First-principles data

Task: estimate the HSE06 on r2SCAN geometries result for an In atom (bonded to 6 O; 2.46 Å from the defect) at interstitial H (charge +1; as a hydroxyl; nearest metals Ga at 2.3 Å, In at 2.5 Å, Ga at 2.5 Å, Zn at 2.6 Å and Ga at 2.7 Å) in a-InGaZnO4 model prepared by cooling at 270 K/ps (remark: such values missed their lab check, which had only other elements; a learned potential made the glass).
Answer: ¹¹⁵In nuclear quadrupole coupling constant (C_Q) -78 MHz